Simulation summary

amorphous indium-gallium oxide (1:2 In:Ga), Ga atom (bonded to 4 O; 2.60 Å from the defect) at interstitial H (charge -1; as a hydroxyl; nearest metals Ga at 2.4 Å, Ga at 2.5 Å, Ga at 2.6 Å, Ga at 2.6 Å and In at 2.8 Å); DFT-r2SCAN (remark: not checked against measurements; a learned potential made the glass; metals trap two of the electrons, and in HSE06 such forms are almost never as stable as charge +1; includes a lasting rearrangement of the glass; without the cell's charged background, about 0.2 eV higher per unit of positive charge; with the core hole its sign may differ); initial-state Ga 1s core-level shift (CLS) from the mean Ga binding energy in the defect-free film: -0.04 eV; initial-state ΔBE(Ga 1s) vs. the same atom without the defect: 0.02 eV
amorphous gallium-zinc oxide (1:1 Ga:Zn), Ga atom (bonded to 5 O; 3.89 Å from the defect) at an O vacancy (charge 0; the missing O was bonded to 1 Ga and 2 Zn; nearest metals Ga at 1.4 Å, Zn at 1.5 Å, Zn at 1.8 Å, Ga at 3.3 Å and Ga at 3.4 Å); DFT-r2SCAN (remark: not checked against measurements; a learned potential made the glass; with the core hole its sign may differ); initial-state Ga 1s core-level shift (CLS) from the mean Ga binding energy in the defect-free film: -0.01 eV; initial-state ΔBE(Ga 1s) vs. the same atom without the defect: -0.11 eV